[TPSS] Zr6IrSb2 (P-62m, no. 189) (remark: doubtful: it includes the strain energy of another functional's geometry): formation enthalpy = -0.73 eV atom⁻¹
[DFT (r2SCAN)] Ti4Ru5Sn(110) surface (P4/mmm, no. 123), 6.5 Å thick film: average distance from each atom to its closest neighbor = 2.578 Å, distance between the top and bottom atomic planes of the slab = 5.374 Å, closest atom–atom distance = 2.535 Å
[DFT (r2SCAN)] Zr3Ti5Co2Ag6 (I4mm, no. 107): volume = 17.4 Å³/atom
[DFT (r2SCAN)] Y2TaPt4Ge3 (C222), Bi substituting for Ge (5-fold site), 1 in 9: density of states within about 0.4 eV of the Fermi energy = 0.494 states/eV per atom
[DFT (PBEsol)] Rh2Al5 (P6_3/mmc, no. 194), zinc substitutional on rhodium (12-fold site), 1 of 8 replaced: density of states within about 0.4 eV of the Fermi energy = 0.264 states/eV per atom
[MACE-MPA-0 (machine-learned potential)] Mg5La6Ag (Cmmm), neutral Ag-on-La antisite (14-fold site), 36-atom cell, from the pure elements: defect formation energy = 0.60 eV
[DFT-LDA] Nb2VS6 (Cm, no. 8): net magnetic moment μ = 0.00 μB per atom
[hybrid DFT (HSE06)] Sr2Ag4ZnSn3 (P-4m2, no. 115): density of states within about 0.4 eV of the Fermi energy = 0.385 states/eV per atom
[DFT (r2SCAN)] Fe2Zr3Si4 (C2/m, no. 12): density of states within about 0.2 eV of the Fermi energy = 0.461 states/eV per atom
[DFT-LDA] SnSi3As4S4 (P1, no. 1) (remark: doubtful): conduction-band effective mass = 0.53 m0
[hybrid DFT (HSE06)] TaMo3Ge4Si4 (Pm, no. 6): density of states within about 0.4 eV of the Fermi energy = 0.161 states/eV per atom
[PET-OMat-S (machine-learned potential)] Ti2Nb2GaC3 (P6_3/mmc, no. 194): elastic tensor component C44 = 127.0 GPa, Poisson's ratio from the Hill-averaged bulk and shear moduli = 0.234
[r2SCAN+SOC] Ca2AgAl7 (P4mm, no. 99), neutral interstitial carbon atom, 40-atom simulation cell, with respect to the elemental phases (remark: doubtful: it includes the strain energy of another functional's geometry): defect formation energy = 2.28 eV
[DFT (PBEsol)] MgV3O4F4 (Pm, no. 6): largest atomic spin magnetic moment = 1.707 μ_B
[r2SCAN+rVV10] CsHgTlCl6(11-20) surface (P312, no. 149), 3.4 Å thick film: ionization energy = 7.57 eV
[rVV10] Hf3VSe6Te2 (Pm, no. 6): lowest zone-center optical phonon frequency (negative if imaginary) = 56.10 cm^-1
[MS-PBEl] CaCu2Al2 (P4/nmm), (100) surface, 4.1 Å film (remark: doubtful: it includes the strain energy of another functional's geometry): specific surface energy = 1.12 J/m2
[DFT (PBEsol)] trirutile-type nickel tantalate, silver substitutional on tantalum, 1 of 8 replaced (remark: doubtful: the moment doesn't fit the electron count, so bands are partly filled on this k-mesh): total spin moment ms of the cell = 5.708 μ_B, largest atomic spin magnetic moment = 1.520 μ_B
[DFT (r2SCAN)] ordered Sc0.875Al0.125N (P2/m, no. 10), neutral nitrogen vacancy (site 1 of 4), 32 atoms/cell: average outward displacement of the defect's nearest neighbors = 0.064 Å, maximum atomic displacement in the host lattice = 0.074 Å
[SOGGA] InSnI3(110) surface (C2/m, no. 12), 17.2 Å thick film: ionization energy = 5.43 eV
[DFT (r2SCAN)] Sc2Rh4Pt2B(101) surface (I4/mmm, no. 139), 9.2 Å thick film: computed band gap = 0.00 eV
[hybrid DFT (HSE06)] Sr3PtPd8 (C2/m, no. 12), cadmium substitutional on palladium (7-fold site), 1 of 24 replaced: density of states within about 0.4 eV of the Fermi energy = 0.421 states/eV per atom
[SOGGA] BaYF5 (P4/mmm, no. 123), neutral yttrium vacancy, 28 atoms/cell: total spin moment ms of the cell = 3 μ_B, largest atomic spin magnetic moment = 0.292 μ_B
[r2SCAN+rVV10] WMo3Se5Te3 (Pm, no. 6), neutral selenium-on-tellurium antisite (site 3 of 3), 24-atom simulation cell, with respect to the elemental phases: defect formation energy = -0.73 eV